## aluminum nitride (AlN) (F$\bar{4}$3m), in tension along [100], other stresses relaxed
DFT (r2SCAN) results
remark: past the first instability in r2SCAN
Al-N bond length (most elongated bond of this type) under a tensile strain of 52.5%: 2.237 Å